Simulation summary

crystal; space group; functional; share of the lattice thermal conductivity that is tunnelling between modes at 300 K by the Boltzmann equation in r2SCAN [%]; ratio of the lattice thermal conductivity in r2SCAN at 300 K in the best direction to that in the worst; lattice thermal conductivity in r2SCAN at 300 K in the worst direction [W/(m K)]; mean width of the phonons, as a share of their frequency, in r2SCAN at 300 K [%]; mean lattice thermal conductivity at 300 K by the Boltzmann equation in r2SCAN [W/(m K)]
In2Se2S; I4_1md, No. 109; Boltzmann equation in r²SCAN; 8.92; 1.22; 1.08; 5.4; 1.24